Simulation summary

In4NP3 (P3m1) | r2SCAN | incompressibility: 76 GPa
monoclinic Mg$_{2}$PbZnSe$_{4}$ (Pm) | HSE06+BSE | median optical transition energy: 4.459 eV
rhombohedral CrTi$_{2}$NbN$_{4}$ (R3m) | r2SCAN | enthalpy of formation: -1.47 eV atom⁻¹
rhombohedral MgCdSeTe (R3m), (10-10) biaxial strain, ε = +1% | PBEsol | lowest q = 0 optical phonon frequency ν$_{opt}$ (minus sign if imaginary): 38.53 1/cm
Ga2SeSTe (Cc, #9), +3% shear strain between [010] and [001] | PBEsol | hole eff. mass (directional harmonic avg.): 0.420 m_e | median optical transition energy: 4.689 eV | E(ε) − E(0): 1.491 meV atom⁻¹ | shear stress: 0.598 GPa
CoNiRhSe4 (Cm) | BEEF-vdW | computed energy gap: 0.00 eV
B1 YN, [001] axis strained by +2%, remaining dimensions unchanged | LDA | E(ε) − E(0): 6.081 meV atom⁻¹ | uniaxial stress σ (positive in tension): 6.659 GPa
rhombohedral Pt$_{2}$CuAl$_{4}$ (R-3m) | LAK | computed energy gap: 0.00 eV
orthorhombic Ti$_{8}$SnGeN$_{4}$O$_{2}$ (Imm2) | r2SCAN | distance from O to its farthest first-shell neighbor: 2.250 Å
rhombohedral Li$_{6}$UO$_{6}$ (R-3m), (0001) biaxial strain, ε = +1% | r2SCAN+D4 (remark: doubtful) | hole eff. mass (directional harmonic avg.): 2.502 m_e
tetragonal LiCu$_{2}$SbS$_{4}$ (I-42m) | PET-MAD-S 1.6 (machine-learned potential) | incompressibility: 57 GPa
monoclinic HfTi$_{2}$PdNi$_{3}$P$_{4}$ (Pm), (001) biaxial strain, ε = +2% | PBEsol | mean density of states in a window of roughly ±0.4 eV centred on E$_{F}$: 0.398 states/eV per atom | E(ε) − E(0): 10.06 meV atom⁻¹ | mean biaxial stress (tension positive): 5.574 GPa
paramontroseite VO$_{2}$ (Pnma), (010) biaxial strain, ε = -2.4% | r2SCAN | mean density of states in a window of roughly ±0.4 eV centred on E$_{F}$: 0.410 states/eV per atom | spin polarisation near the Fermi level: 99.89 % | maximum local spin moment: 0.832 μB | E(ε) − E(0): 6.893 meV atom⁻¹ | mean biaxial stress (tension positive): -4.544 GPa
monoclinic YBiC$_{3}$N$_{6}$ (Cm) | vdW-DF-C09 | volume: 13.2 Å³ per atom
monoclinic MgZn$_{3}$TeSe$_{3}$ (Cm) | PBE0 | computed smallest direct gap: 2.699 eV
orthorhombic AgCuZnSnTe$_{4}$ (Aem2) | HSE06 (remark: doubtful: it includes the strain energy of another functional's geometry) | relative energy vs. I-4 ordering: 27.64 meV atom⁻¹